Calculated properties

r2SCAN on HSE06 geometries run on monoclinic HfO₂, nearest-neighbor Sc_Hf–Hᵢ pair, charge -1, spin 1/2, about C1 symmetry, nucleus: Hf with 7 O at 2.09 to 2.24 Å and 1 H at 2.35 Å, with the most spin (remark: hardly checked against measurements for such a metal; this charge is never the stable one; the orbital term is left out, and may be large; the isotropic part lacks core polarization) finished: ¹⁷⁷Hf isotropic hyperfine parameter a_iso = -28.9 MHz, dipolar ¹⁷⁷Hf hyperfine coupling constant T (A∥ = a_iso + 2T) = 4.37 MHz